Simulation summary

zinc-blende InP (F-43m), Ga on In's site, neutral, 1e20 defects/cm³ by HSE06 (partly with r²SCAN force constants) + T-matrix and Boltzmann transport (remark: the same calculation in r2SCAN missed its lab check) -> lattice thermal conductivity at 300 K (with only the defect's mass change) 51.4 W/(m K), lattice thermal conductivity at 300 K (with only the defect's force-constant change) 58.8 W/(m K)
bare RuAl (110) substrate, Co atom (in C10H9Co2O4; bonded to 4 C and Co, and to 2 Al and Ru of the surface) of reacted dicobalt hexacarbonyl tert-butylacetylene (split into C10H9Co2O4 (on Al and Ru), 2 × CO (on Ru) and H (on Ru)), surface coverage 1.00 nm⁻² by RPBE ΔSCF on r²SCAN+rVV10 geometries (remark: its lab check passed, but had no case like this; its calibration, in a metal, may not carry over; other products may be lower; less sure for a transition metal in a compound) -> core-level Co 2p3/2 binding energy (from the Fermi level, calibrated to one measured line) 779.47 eV
[010] symmetric tilt grain boundary with (103) boundary plane in C11b WSi2 by r²SCAN (remark: not checked against measurements) -> grain boundary energy 0.890 J/m², excess volume per area 0.02 Å
Ti(NH2)I* + H* → Ti(NH2)* + HI* on TiN(100) (N/Ti termination) by RPBE//rev-vdW-DF2 (remark: no saddle, and the path may rise further; the top lies below the separated reactants or products) -> energy of the proposed path's top above the separately adsorbed reactants 2.42 eV
Hf(NMe2)4 adsorbed on hydroxylated monoclinic ZrO2(-111), with 4.5 bridging OH per nm², undissociated, 0.75 molecules/nm² by RPA+rSE@PBEsol//r²SCAN+rVV10 (remark: not checked against measurements; a bond of the surface opens) -> adsorption energy (negative if bound) -3.11 eV
AlH(N(CH3)3) on NiAl(110), mixed Al/Ni termination by rev-vdW-DF2 -> net Bader charge on the adsorbate 0.98 e, work function change on adsorption (one adsorbate per 0.94 nm²) -1.66 eV, highest harmonic wavenumber of the adsorbate 3043 cm-1
SiBr4 on clean Rh(111), undissociated, 1.01 molecules/nm² by r²SCAN+rVV10 (remark: at best metastable, as a reacted form is lower in r2SCAN+rVV10) -> net Bader charge on the adsorbate 0.05 e, work function change on adsorption -1.09 eV
the gas-phase reaction RhF3 → RhF2 + F by ωB97M-V//PBE0-D3(BJ) (remark: not checked against measurements; unsure, as CCSD(T) disagrees) -> bond dissociation enthalpy at 298 K 234.0 kJ/mol, Gibbs energy of reaction at 298 K and 1 bar 200 kJ/mol, Gibbs energy of reaction at 500 K and 1 bar 177 kJ/mol, Gibbs energy of reaction at 700 K and 1 bar 154 kJ/mol